First-principles data

Formula, Symmetry, Method, Energy of formation [eV/atom]
Pb2ZrSnO6, "P4mm, no. 99", DFT-r2SCAN, -2.19